Calculated properties

Crystal, Space group, System, Theory, Remark, Result
Sr5(BO3)3Br, "C222_1, No. 20", -, r²SCAN, signs depend on the cell's orientation, second-harmonic coefficient (d14) 0.64 pm/V
sodium copper phosphide (Na2CuP), "Cmcm, No. 63", at 300 K, r²SCAN, -, frequency below which heat is carried in 100 nm grains (50%) 74 cm-1; frequency below which heat is carried in 100 nm grains (90%) 162 cm-1